CoNi3Al4 (space group Pmmm) was studied in DFT (r2SCAN), where its lattice parameter a equals 2.818 Å, its b-axis lattice constant equals 4.056 Å and its length of lattice vector c equals 8.120 Å.
Within DFT (r2SCAN), Sc3CP (space group Cmcm) is found to have a lattice parameter a of 3.523 Å, a b-axis lattice constant of 11.07 Å and a length of lattice vector c of 8.533 Å.